r2SCAN, from the optical spectrum predicts that Ti₃AlN₂ MAX phase has a plasma energy of the free electrons of 2.72 eV. r2SCAN, from the optical spectrum predicts that Sn₃AuSr (space group No. 107) has a plasma energy of the free electrons of 4.80 eV. r2SCAN, from the optical spectrum gives Al₂Pd (space group No. 225) a plasma energy of the free electrons of 8.53 eV. r2SCAN, from the optical spectrum predicts that Li2In3 (space group P4/mbm) has a plasma energy of the free electrons of 6.58 eV. r2SCAN, from the optical spectrum gives NiMoP (space group No. 189) a plasma energy of the free electrons of 2.63 eV. r2SCAN+rVV10, from the optical spectrum gives ordered Rb₀.₅Na₀.₅Bi (space group No. 123) a plasma energy of the free electrons of 6.47 eV. r2SCAN, from the optical spectrum predicts that AlRu₂Th (space group No. 225) has a plasma energy of the free electrons of 4.47 eV. r2SCAN, from the optical spectrum gives Li2Mg2AuCd5 (space group R-3m) a plasma energy of the free electrons of 7.11 eV. r2SCAN, from the optical spectrum gives OsRu₂YB₂ (space group No. 65) a plasma energy of the free electrons of 4.46 eV. r2SCAN, from the optical spectrum predicts that Cd₆Mg₁₁Sr₂ (space group No. 166) has a plasma energy of the free electrons of 4.11 eV. r2SCAN, from the optical spectrum gives Pb₂SbTe (space group No. 129) a plasma energy of the free electrons of 4.49 eV. r2SCAN, from the optical spectrum predicts that ScRh4PtP (space group P4/mmm) has a plasma energy of the free electrons of 4.71 eV. r2SCAN, from the optical spectrum gives AlMg (space group No. 123) a plasma energy of the free electrons of 9.51 eV. r2SCAN+rVV10, from the optical spectrum predicts that Li2BC (space group R-3m) has a plasma energy of the free electrons of 4.61 eV. r2SCAN+rVV10, from the optical spectrum gives NiTiK₂H₆ (space group No. 123) a plasma energy of the free electrons of 3.42 eV. r2SCAN, from the optical spectrum gives Ru2Al3 (space group I4/mmm) a plasma energy of the free electrons of 4.40 eV.